DFT results

DFT-PBEsol predicts that BaSnZrTiO6 [P4mm] (-1.5% biaxial strain in the (001) plane) has a calculated VBM–CBM gap of 1.1 eV.